1. Pt (space group Fm-3m), +3% uniaxial strain along [001], other dimensions held: PBEsol density of states N(E) averaged over approximately E$_F$ ± 0.2 eV 1.851 states/eV per atom, mean Fermi velocity ⟨v$_F$⟩ 4.163 10⁵ m/s, directionally averaged bare plasma frequency 8.630 eV, in-plane Drude plasma frequency 8.647 eV, unscreened plasma frequency along c 8.595 eV, ρ$_{0λ}$ averaged over transport directions 3.546 10⁻¹⁶ Ω m²; vs expt.: unstrained Pt (Fm-3m): plasma energy 5.1 eV, plasma energy 6.6 eV (300 K, infrared Drude fit); unstrained Pt (fcc, Fm-3m): plasma energy 5.15 eV (optical)
2. SrZrPd$_2$ (space group P4/mmm, no. 123): PBEsol+SOC density of states N(E) averaged over approximately E$_F$ ± 0.2 eV 0.664 states/eV per atom